Simulation summary

According to TASK, Rb4RhO4 in No. 12 has a maximum site-projected spin moment of 1.652 μ_B.
According to TASK, the (100) surface of Li3UO4 in I4/mmm (4.4 Å film) has a maximum site-projected spin moment of 1.172 μ_B.
According to r2SCAN, a neutral Ba vacancy in BaMg2S3 in Immm (30-atom cell) has a maximum site-projected spin moment of 0.196 μ_B.
At the TPSS level, NiAsO4 in No. 109 shows a maximum site-projected spin moment of 0.873 μ_B.